| Crystal | Space group | lab value | Method | Result |
|---|---|---|---|---|
| Fe3Ir2 | C2/m, No. 12 | - | DFT (r2SCAN) | maximum ρλ over the transport axes 20.6 ×10⁻¹⁶ Ω m² |
| HfPdAgIn | F-43m | - | DFT (r2SCAN) | E_f -0.4 eV/atom |
| CrSi (chromium monosilicide) | P4/nmm, No. 129 | - | DFT (r2SCAN) | Im ε_inter at ħω = 0.5 eV 52; Im ε_inter at ħω = 0.75 eV 45; Im ε_inter at ħω = 1 eV 39; Im ε_inter at ħω = 1.25 eV 26; Im ε_inter at ħω = 1.5 eV 32; Im ε_inter at ħω = 2 eV 16 |
| K3NbO(PO4)2 | P21/c, No. 14 | - | hybrid DFT (HSE06) | calculated band gap 4.7 eV |
| Sr2Mg16Al | R3m | - | DFT (r2SCAN) | principal EFG component Vzz at the Al site -1.05 ×10²¹ V/m²; ηQ(Al) 0.00; modulus of the aluminum nuclear quadrupole coupling e²Qq/h 3.71 MHz; highest ν_NQR(Al) 1.11 MHz |
| Cs2PdBrCl3 | Amm2, No. 38 | - | r2SCAN+rVV10 | electron effective mass for density of states calculations 2.7 m0; Nc at room temperature 1.1e+20 per cm³; energy difference between the first and second conduction bands 3.52 eV; mh 10 m0; DOS effective mass m*_DOS (holes) 7.4 m0; valence-band effective DOS at room temperature 5e+20 per cm³ |
| Y2In3 | Cmce, No. 64 | - | DFT (r2SCAN) | Im ε_inter at ħω = 3 eV 12; Im ε_inter at ħω = 5 eV 8.3 |
| SrNi4B4 | P42/n, No. 86 | - | DFT (r2SCAN) | number of electrons in occupied 3d states per Ni atom 8.7; centroid of the occupied Ni 3d PDOS (EF = 0) -2.67 eV; number of electrons in occupied 2p states per B atom 2.7; centroid of the occupied B 2p PDOS (EF = 0) -4.17 eV |
| Sr2Pt4ZnGa3 | P-4m2, No. 115 | - | DFT (r2SCAN) | free-carrier plasma energy without interband screening 4.69 eV; smallest principal Drude plasma energy ħω_p 3.66 eV; lowest bulk plasmon energy 12.35 eV; negative of the ratio of the real to the imaginary part of the permittivity at 633 nm 0.67; solar energy absorption of an opaque layer 34 %; visible transmittance T_vis at a film thickness of 10 nm 34 % |
| K3Ba2WO6 | P-1 | - | r2SCAN+U shifted to the HSE06 gap | long-wavelength refractive index 1.97; high-frequency dielectric constant ε∞ 3.88; real part of the complex refractive index at 589 nm 1.98; long-wavelength Δn 0.082; birefringence Δn at 589 nm 0.185; optical absorption edge at 1 μm⁻¹ (direct transitions only) 1.56 eV |
| Sr2ZnPdO5 | Cmc21, No. 36 | - | DFT (r2SCAN) | principal EFG component Vzz at the Zn site 12.8 ×10²¹ V/m²; ηQ(Zn) 0.36; modulus of the zinc nuclear quadrupole coupling e²Qq/h 37.9 MHz; highest ν_NQR(Zn) 11.1 MHz |
| Rb3La2CeO6 | C2/m, No. 12 | - | r2SCAN+U shifted to the HSE06 gap | long-wavelength refractive index 1.84; high-frequency dielectric constant ε∞ 3.38; real part of the complex refractive index at 589 nm 1.88; long-wavelength Δn 0.076; birefringence Δn at 589 nm 0.078; optical absorption edge at 1 μm⁻¹ (direct transitions only) 3.18 eV |
| Ti4MoIr3 | I4/mmm, No. 139 | - | DFT (r2SCAN) | E_f -0.9 eV/atom |
| BaV2O6 (barium metavanadate) | P-31m, No. 162 | - | DFT (r2SCAN) | effective mass of electrons 1.70 m0 |
| Nb2PtGa | P4/mmm, No. 123 | - | DFT (r2SCAN) | average Bader volume per Nb atom 14.5 Å3; average Bader volume per Pt atom 21.6 Å3; average Bader volume per Ga atom 14.5 Å3 |
| CePtCl6 | C2/m, No. 12 | - | r2SCAN+rVV10 | valence-band separation Ev1 − Ev2 0.08 eV |
| Sc2MgFeC | P4/mmm, No. 123 | - | DFT (r2SCAN) | color coordinate L* 73; a* value 4; CIELAB b* 0.00; chroma (C*ab) 4 |
| Zr2NiZn | P4/mmm, No. 123 | - | DFT (r2SCAN) | free-carrier plasma energy without interband screening 3.09 eV; smallest principal Drude plasma energy ħω_p 2.22 eV; lowest bulk plasmon energy 14.77 eV; solar energy absorption of an opaque layer 44 %; visible transmittance T_vis at a film thickness of 10 nm 26 %; spectral extent of optical hyperbolicity 0.00 eV |
| BaYb2O4 | Pnma, No. 62 | - | DFT (r2SCAN) | hole mass along the b-axis 1.4 m0; c-axis hole effective mass 3.6 m0; a-axis hole mass mh,a 6.4 m0 |
| CaMnOS | Pnma | - | r2SCAN shifted to the HSE06 gap | long-wavelength refractive index 2.12; high-frequency dielectric constant ε∞ 4.51; real part of the complex refractive index at 589 nm 2.21; long-wavelength Δn 0.109; birefringence Δn at 589 nm 0.138; Abbe value 17 |
| PdF3 (palladium trifluoride) | R-3c, No. 167 | PdF3 (phase not stated): saturation moment per atom = 0.225 μB (4.2 K) | DFT (r2SCAN) | μ_0M_s 0.23 T; spin polarization P at the Fermi energy 100 % |
| TiFe6Al5 | C2/m | - | DFT (r2SCAN) | total magnetic moment per atom 0.0 Bohr magnetons per atom |
| Rb2TlAlAs2 | Ibam, No. 72 | - | r2SCAN+rVV10 | average Bader volume per Rb atom 30.8 Å3; average Bader volume per Tl atom 30.4 Å3; average Bader volume per Al atom 8.4 Å3; average Bader volume per As atom 42.8 Å3 |
| CaY2S3 | Immm, No. 71 | - | DFT (r2SCAN) | E_f -2.3 eV/atom |